PW91 predicts that MgInH3 (space group Pm-3m, No. 221) has a calculated E_gap of 0.00 eV.
DFT-PBEsol predicts that SnMgGe2N4 (space group Cm, No. 8) has a calculated E_gap of 0.82 eV.
HSEsol gives a sheet of SnS2 (two layers, parallel, S over a deeper S) a calculated E_gap of 2.27 eV.
PBE0 gives Al2SbBi (space group P-4m2, No. 115) (remark: doubtful: the k-mesh, or the interpolation on it, may be too coarse) a calculated E_gap of 1.90 eV.
vdW-DF-cx predicts that FeCoPdPtB4 (space group P1, No. 1) (m/n superlattice, m = 2, n = 2) has a calculated E_gap of 0.00 eV.
HSE06@PBE gives Cd3ZnS2Te2 (space group Pm) a calculated E_gap of 0.93 eV.
DFT-PBEsol gives Ni2Pt2GeSi3 (space group Pm, No. 6) (m/n superlattice, m = 1, n = 1) a calculated E_gap of 0.00 eV.
DFT (LDA) gives CoNiSi2Ge2 (space group R3m, No. 160) (m/n superlattice, m = 2, n = 2) a calculated E_gap of 0.00 eV.